| Crystal | Symmetry | System | Theory | Remark | Result |
|---|---|---|---|---|---|
| bare W(110) | - | Si atom (bonded to H and 3 Cl) of intact adsorbed SiHCl3, coverage 0.88 per nm² | r²SCAN on r²SCAN+rVV10 geometries | at best metastable, as a reacted form is lower | Si Bader charge (ground state) 2.80 e; Bader charge on core-ionised Si, counting the hole's positive charge 1.77 e; gain in QTAIM electron population of the adsorbate due to the core hole (exaggerates the charge transfer) 0.90 |
| reaction Ir(Cp)* → Ir* + (Cp)* on Ir(111) | - | - | RPBE//rev-vdW-DF2 | DFT didn't follow the whole path | barrier height from the adsorbed reactant to the transition state 1.90 eV |
| F⁻ production by DEA to gas-phase SiF₃(OAc) with SiF₂(OAc) as the neutral fragment | - | - | PBE0-D3(BJ)//ωB97X-D3(BJ) | not checked against measurements | thermochemical reaction threshold ΔE(0 K) 3.49 eV |
| a-SiO₂ on a-InGaZnO₄ (model 2) | - | added N atom (bonded to 1 H at 1.02 Å, 2 Zn at 1.91 to 1.93 Å and 1 In at 2.12 Å; 1.1 Å into the amorphous InGaZnO4 from the interface) at N on O's site with added H (charge 0; 0.6 Å into the amorphous InGaZnO4 from the interface) in a stack | HSE | one small model of the interface | ground-state N partial charge from intrinsic atomic orbitals -1.26 e |
| gas-phase dissociative electron attachment e⁻ + Ir(C4H6) → Ir⁻ + 1,3-C4H6 | - | ligand: butadiene | r²SCAN-D4//ωB97X-D3(BJ) | not checked against measurements | thermochemical reaction threshold ΔE(0 K) 0.93 eV |
| amorphous InGaZnO₄ bearing 6.9 OH groups per square nanometer | - | surface Zn atom (bonded to 3 O, and to F of the adsorbate; 1.4 Å below the adsorbate-free surface's top heavy atom) beside reacted NF3 (split into FNO (with O from the slab, with no bond to the surface), F (on Ga and Zn) and F (on Ga)), coverage = 0.86/nm2 | r²SCAN+rVV10 | one small patch, and a learned potential made the glass; the surface is metastable, as it has a lower form; other products may be lower | length of the shortest zinc–oxygen bond 1.96 angstrom; maximum Zn–O bond length 2.00 angstrom; length of the Zn-F bond to the adsorbed species 1.91 angstrom |
| mono-H-terminated Si(100)-(2×1) (one H bonded to each dimer atom) | - | etch step (*Ge)2(*GeH)SiF + HF(g) → (*Ge)(*GeH)SiF2 + *GeH (HF breaking the Si-Ge back bond; Ge in place of three of the site's Si neighbours), surface unit cell of 1.18 nm² | transition-state theory on rev-vdW-DF2//r²SCAN+rVV10 | r2SCAN+rVV10 missed its lab check on barriers | base-10 logarithm of the forward rate per unoccupied site in s⁻¹, from the gas at 1 Torr, 25 °C -14.5; base-10 logarithm of the forward rate per unoccupied site in s⁻¹, from the gas at 1 Torr, 250 °C -7.0; base-10 logarithm of the forward rate per unoccupied site in s⁻¹, from the gas at 1 Torr, 600 °C -2.9; log10 of the surface reaction rate constant in s⁻¹ at 25 °C, from the adsorbed state -9.8; log10 of the surface reaction rate constant in s⁻¹ at 250 °C, from the adsorbed state -0.4; log10 of the surface reaction rate constant in s⁻¹ at 600 °C, from the adsorbed state 4.6 |
| RhCl(CO)₂* + O* → RhCl(CO)* + CO₂* on Rh(111) predosed to 6.0 O per nm² | - | 1.01 nm² surface supercell | optB88-vdW//rev-vdW-DF2 | the same calculation in rev-vdW-DF2 missed its lab check on clean surfaces' barriers; the layer rearranges into a higher form than its reference, and a lower one may exist; the barrier may be too low, as DFT didn't follow the whole path; the clean surface's value is doubtful | difference in gas-referenced transition-state energy between the covered and clean surfaces (covered − clean) 1.27 eV |
| dissociation of adsorbed CH₃C(CH₃)CH₃ into CH₃C(CH₂)CH₃* and H* on Al-terminated RuAl(100) | - | - | rev-vdW-DF2 | not checked against measurements | ΔE_rxn (species adsorbed separately) 0.42 eV |
| gas-phase reaction GaMe2Br → GaMe2 + Br | - | - | PBE0-D3(BJ) | - | Ga-Br internuclear distance to the outgoing ligand in the undissociated reactant 2.314 angstrom; total Wiberg-Mayer bond index to the leaving ligand 1.00; relaxed force constant of the bond that breaks 174 N/m; sum of Bader atomic charges over the leaving ligand in the reactant -0.59 e; electronic dissociation energy to unrelaxed fragments 423 kJ/mol |
| gas-phase reaction AlBr3(NH3) → AlBr3 + NH3 | - | - | a collision-limit estimate on CCSD(T)//PBE0-D3(BJ) | not checked against measurements | log10 of an upper bound on the high-pressure rate constant in s⁻¹ at 200 °C 0.7; log10 of an upper bound on the high-pressure rate constant in s⁻¹ at 300 °C 3.6; log10 of an upper bound on the high-pressure rate constant in s⁻¹ at 400 °C 5.6 |
| BPSG with an atomic ratio B:P:Si = 3:2:14 (modeled as Si₂₈B₆P₄O₇₅) | - | one Xe atom, lowest-energy site in one cell, centered 3.08 Å from the nearest atom of the pristine glass, shortest contact Xe–O 3.29 Å | r²SCAN+rVV10 | not checked against measurements; the glass is a bond-switching model | E_sol (vs. free gas, < 0 if bound) -0.13 eV; solution-energy zero-point correction ΔE_ZPE 0.01 eV |
| isolated Fe⁰–Ga⁰ atom pair | - | most stable electronic state found within the spin-unrestricted approach | scalar-relativistic r²SCAN | - | excess of α over β electrons at an interatomic distance of 0.6 Å 1; excess of α over β electrons at an interatomic distance of 0.7 Å 1; excess of α over β electrons at an interatomic distance of 0.8 Å 1; excess of α over β electrons at an interatomic distance of 0.9 Å 1; excess of α over β electrons at an interatomic distance of 1 Å 1; excess of α over β electrons at an interatomic distance of 1.1 Å 1 |
| clean (1̄11)-oriented monoclinic HfO₂ surface | - | C atom (bonded to 2 F and 2 C; one of 4 alike) of intact adsorbed octafluorocyclobutane, coverage = 0.76/nm2 | HSE06 ΔSCF on r²SCAN+rVV10 geometries | not checked against measurements | core-level C 1s binding-energy shift (relative to C bonded to 2 F and 2 C in gaseous C4F8) -0.31 eV |
| an adlayer of SiH on Ru(10-15) | - | 1.35 nm² cell | rev-vdW-DF2 | at best metastable in rev-vdW-DF2 | WF at 3.0 per nm² 4.94 eV; Δq_Bader per adsorbate (mean, negative for electron gain) at 3.0 nm⁻² 0.34 e; WF at 14.8 per nm² 4.41 eV; Δq_Bader per adsorbate (mean, negative for electron gain) at 14.8 nm⁻² 0.43 e |
| one Au atom on free-standing monolayer 1H-MoS₂ with one S vacancy in the top face, under 6% biaxial tensile strain | - | - | rev-vdW-DF2 on r²SCAN+rVV10 geometries | the same calculation in r2SCAN+rVV10 missed its lab check; the highest hop lies on one face, not in the crossing | relative energy of the permeation transition state (reference: isolated atom) -1.15 eV; saddle-point energy for permeation through the sheet, relative to an adatom on the pristine sheet -0.23 eV |
| a free-standing (001) film of 3 cation layers cut from brookite (Pbca) TiO2 | - | indexed on a 9.2 × 5.4 × 5.1 Å cell, bare | r²SCAN+rVV10 | not checked against measurements; these methods wrongly put other TiO2 phases below rutile | parent-crystal energy referenced to the bulk P42/mnm rutile phase -15.8 meV per cation |
| gaseous WCp(CO)2 | - | name: dicarbonyl(cyclopentadienyl)tungsten | r²SCAN-D4//ωB97X-D3(BJ) | a ground state's spin is unsure | doublet–quartet electronic energy gap (E_D − E_Q) -0.02 eV |
| an extra Pb atom in porous organosilicate glass (SiCOH) with two methyl groups to three Si | - | charge 0, mean over cells' lowest sites | r²SCAN | this method missed its lab check; the glass is a bond-switching model | nearest-neighbor distance of Pb 1.86 angstrom |
| disordered RuO₂ on Ru(0001) with an OH density of 3.8 nm⁻² (ruthenium native-oxide model) | - | reaction Ru(tmm)(CO)3 → Ru(tmm)(CO)2* + CO (Ru(tmm)(CO)3 = tricarbonyl(trimethylenemethane)ruthenium) at a full inhibitor layer of bis(dimethylamino)dimethylsilane (bound by SiMe2(NMe2)2 + H* → SiC4H12N* + C2H7N; 1.9 per nm²), less one molecule per cell,, supercell area 1.57 nm², p_gas = 10 Pa | transition-state theory on r²SCAN+rVV10 | not checked against measurements; an unconfirmed saddle; one patch of a glass that a learned potential made; with estimated vibrations | log10(ν / s⁻¹) of the reaction out of the adsorbed state at 250 °C 12.4; log10 of the surface reaction rate constant relative to the adsorbed state, k in s⁻¹, T = 250 °C -3.6 |
| SrAg2Si2 | I4/mmm | (111) top surface, current along [1-10], single crystal with fully diffuse surfaces | r²SCAN + a Boltzmann size-effect model | not checked against measurements; its bulk resistivity comes from a calculation that missed its lab check | 295 K resistivity of a 5 nm-thick film 27.4 micro-ohm cm; 295 K resistivity of a 10 nm-thick film 19.8 micro-ohm cm; 295 K resistivity of a 20 nm-thick film 15.6 micro-ohm cm |
| amorphous indium gallium zinc oxide with an atomic ratio of In:Ga:Zn = 1:1:2 | - | In atom (neighbours O at 2.08, 2.09, 2.23 and 2.37 Å; H at 1.73 Å; nearest metal Zn at 2.87 Å; 1.73 Å from the defect) at an O vacancy holding two H (charge 0; as two H on metals; the missing O was bonded to 1 In and 3 Zn; nearest metals Zn at 1.8 Å, In at 2.1 Å, Zn at 2.1 Å, Zn at 2.6 Å and Zn at 3.5 Å) | r²SCAN | such values missed their lab check, which had only other elements; a learned potential made the glass | ¹¹⁵In quadrupole coupling C_Q (eQV_zz/h) -341 MHz; asymmetry parameter η of the electric field gradient tensor 0.72 |
| gaseous SnH3(SiH3)⁻ | - | doublet, anion of: trihydrido(silyl)tin | ωB97X-D3(BJ) | the ion is at best metastable | E_ZPE 1.094 eV; lowest vibrational frequency in the harmonic approximation 140 cm-1; max. harmonic vib. freq. 2102 cm-1 |
| dissociative electron attachment to gas-phase NbO₂Cl yielding NbOCl⁻ + O | - | - | CCSD(T)//ωB97X-D3(BJ) | not checked against measurements; some of this molecule's thresholds have a large triples correction | thermochemical reaction threshold ΔE(0 K) 5.17 eV |
| gas-phase reaction AsH2I → AsH + HI | - | - | transition-state theory on ωB97M(2)//ωB97M-V | not checked against measurements; the products need a change of spin | log10 of the HPL rate constant k∞ in s⁻¹ at 200 °C -11.5; log10 of the HPL rate constant k∞ in s⁻¹ at 300 °C -7.0; log10 of the HPL rate constant k∞ in s⁻¹ at 400 °C -3.8 |
| gas-phase dissociative electron attachment e⁻ + AlMe2(NSi2H6) → AlMe(NSi2H6) + CH3⁻ | - | - | ωB97M-V//ωB97X-D3(BJ) | not checked against measurements | thermochemical reaction threshold ΔE(0 K) 3.62 eV |
| InN | P63mc | basal 30° Shockley partial, Burgers vector 1/3⟨1-100⟩, line along ⟨11-20⟩, glide plane (0001), core structure: glide set, unreconstructed, dipole array with cores 17 Å apart | r²SCAN | not checked against measurements | minimum relative change in atomic Voronoi volume at the In core, relative to bulk -2.2 %; maximum Voronoi volumetric strain of an atom at the In core, relative to bulk 16.9 % |
| Ga-Zn-O in the amorphous phase (Ga:Zn at. ratio 1:2) | - | Ga atom (bonded to 4 O; to 5 O without the defect; 2.36 Å from the defect) at an O vacancy (charge +2; the missing O was bonded to 2 Ga and 2 Zn; nearest metals Zn at 1.6 Å, Zn at 2.1 Å, Ga at 2.4 Å, Ga at 2.9 Å and Zn at 3.1 Å) | r²SCAN | such values missed their lab check; a learned potential made the glass; includes a lasting rearrangement of the glass | nuclear quadrupole coupling constant C_Q of ⁷¹Ga 12.6 MHz; asymmetry parameter η of the electric field gradient tensor 0.78 |
| GaN (P63mc) with Te on 1.39% of the N sites (6.1×10²⁰ cm⁻³) | - | periodic array of neutral dopants, at the undoped r2SCAN lattice, no spin-orbit coupling | LAK on r²SCAN geometries | the same calculation in HSE06 missed its lab check | calculated doping-induced band gap change between the host-like band edges -0.059 eV |
| InAs (indium monoarsenide) | F4̄3m, No. 216 | three-layer twin on (111), for the pair of bounding faces | HSE06 on r²SCAN geometries | the cell has little or no gap | −eΔφ across the fault, going toward the cation face (φ = electrostatic potential) 0.027 eV |
| reaction Rh(acac)3* → Rh(acac)2* + acac* on Al/Rh-terminated RhAl(110) | - | acac: acetylacetonate | harmonic transition-state theory on r²SCAN+rVV10//rev-vdW-DF2 | the same calculation in rev-vdW-DF2 missed its lab check on barriers; DFT didn't follow the whole path | log₁₀ of the forward rate constant k_f (s⁻¹) at 200 °C 7.9; log₁₀ of the forward rate constant k_f (s⁻¹) at 300 °C 8.8; log₁₀ of the forward rate constant k_f (s⁻¹) at 400 °C 9.4; log10 k_b (s⁻¹ per site, unit coverages) at 300 °C -13.8; log10 of the reactive sticking probability at 300 °C -0.4 |
| wurtzite-phase ZnO in which selenium occupies 8.33% of the anion positions | - | σ = 0, Zn₄₈O₄₄Se₄ supercell | r²SCAN+rVV10 | - | cell volume normalised by the number of cation sites 24.72 Å^3; ratio of the c to the a lattice parameter 1.614; average internal structural parameter u 0.3789 |